Computed values

monoclinic AuRb5H4 in C2/m
functional: r2SCAN+rVV10
mean Bader charge (Rb): 0.77 e
mean Bader charge (Au): -0.79 e
mean Bader charge (H): -0.77 e

C6H8ClN3O2 in P21/c
functional: DFT-HSE06
calculated least direct gap: 3.38 eV
calculated band gap with spin-orbit coupling: 3.36 eV

monoclinic Sn2PtPdTi2 in Pm
functional: DFT-r2SCAN
nearest neighbours (Pd–Sn): 2.66 Å
nearest neighbours (Ti–Pt): 2.66 Å
nearest neighbours (Pt–Sn): 2.67 Å
nearest neighbours (Ti–Pd): 2.67 Å

TiVWMo3 in P21/m
functional: DFT-r2SCAN
permittivity at 633 nm (ε1): -2.1
permittivity at 633 nm (ε2): 28

RhO2 in Pa-3
functional: DFT-HSE06
calculated gap of one spin: 2.30 eV

Ti5Au in Cmmm
functional: DFT-r2SCAN
resistivity times mean free path along worst axis: 33.0 ×10⁻¹⁶ Ω m²

orthorhombic VMnRb2S4 in Fddd
functional: DFT-HSE06
calculated least direct gap: 2.13 eV

triclinic C20H28N2O4 in P-1
functional: r2SCAN+rVV10
mean Bader charge (C): 0.16 e
mean Bader charge (H): 0.15 e
mean Bader charge (O): -1.28 e
mean Bader charge (N): -1.20 e

orthorhombic Ir5RuV6 in Cmmm
functional: DFT-r2SCAN
largest spin moment within a sphere: 0.84 μB
best other order less best altermagnet: -8.4 meV per magnetic atom

CaNi6In6 in Immm
functional: DFT-r2SCAN
remark: metallic, and in good metals electrons carry most of the heat
bulk over shear modulus: 2.16
longitudinal sound speed: 4.67 km/s
transverse sound speed: 2.49 km/s
mean sound speed: 2.79 km/s
Debye temperature: 327 K
minimum lattice thermal conductivity: 0.83 W/(m K)

cubic In2Sc6N in Fm-3m
functional: DFT-r2SCAN
elastic constant (C11): 113 GPa
elastic constant (C12): 65.3 GPa
elastic constant (C44): 62.6 GPa

monoclinic W4Sr7O19 in C2/m
functional: DFT-r2SCAN
gap slope with pressure: 12.3 meV/GPa
calculated gap slope with log volume: -1.40 eV
calculated least direct gap slope with log volume: -0.90 eV
hydrostatic bulk modulus: 113 GPa

tetragonal RuCaSb in P4/nmm
functional: DFT-r2SCAN
field gradient Vzz (Ca): -0.67 ×10²¹ V/m²
field gradient's asymmetry (Ca): 0.00
quadrupole coupling size (Ca): 0.663 MHz
highest NQR line (Ca): 0.142 MHz
field gradient Vzz (Ru): 0.75 ×10²¹ V/m²
field gradient's asymmetry (Ru): 0.00

Ti3Pt4Sb4 in I-42m
functional: DFT-r2SCAN
electron effective mass: 1.00 m_e

tetragonal NiFeSc2C in P4/mmm
functional: DFT-r2SCAN
magnetic moment: 0.00 μB/atom

TaNb4In in C2/m
functional: DFT-r2SCAN
electrons per atom (filled shells, Ta 5d): 3.9
band centre from the Fermi level (filled shells, Ta 5d): -1.80 eV
electrons per atom (filled shells, Nb 4d): 4.2
band centre from the Fermi level (filled shells, Nb 4d): -1.81 eV
electrons per atom (filled shells, In 5s): 1.0
band centre from the Fermi level (filled shells, In 5s): -6.47 eV

triclinic C3H10N10O2 in P-1
functional: r2SCAN+rVV10
nearest neighbours (H–N): 1.01 Å
nearest neighbours (C–H): 1.09 Å
nearest neighbours (O–N): 1.25 Å
nearest neighbours (N–N): 1.30 Å
nearest neighbours (C–N): 1.32 Å

Sc4Ru2RhSn in R-3m
functional: DFT-r2SCAN
wavelength (dip in reflectance): 530 nm
reflectance (dip in reflectance): 39 %

AcFeIO6 in P312
functional: DFT-r2SCAN
magnetic moment: 0.00 μB/atom

monoclinic PuSeF in P21/m
functional: r2SCAN shifted to the HSE06 gap
refractive index at 589 nm (perpendicular to the ab plane): 2.14
refractive index at 589 nm (along b): 2.35
refractive index at 589 nm (along a): 3.04

monoclinic Ca2Na3TeO6 in C2/m
functional: DFT-r2SCAN
volume: 13.3 Å³/atom

cubic RhBaAs in P213
functional: r2SCAN+rVV10
states at the Fermi level: 0.26 per eV per atom

monoclinic BiKGeS4 in P21/c
functional: r2SCAN shifted to the HSE06 gap + spin-orbit coupling
refractive index at long wavelengths: 2.58
electronic permittivity: 6.65
refractive index at 589 nm: 2.91
birefringence at long wavelengths: 0.167
birefringence at 589 nm: 0.266
onset of direct absorption at 1 per μm: 2.35 eV

tetragonal Zn3Au4Sc in P4/mmm
functional: DFT-r2SCAN
electrons per atom (filled shells, Sc 3d): 2.0
band centre from the Fermi level (filled shells, Sc 3d): -2.79 eV
electrons per atom (filled shells, Au 5d): 9.7
band centre from the Fermi level (filled shells, Au 5d): -5.10 eV
electrons per atom (filled shells, Zn 3d): 10
band centre from the Fermi level (filled shells, Zn 3d): -7.79 eV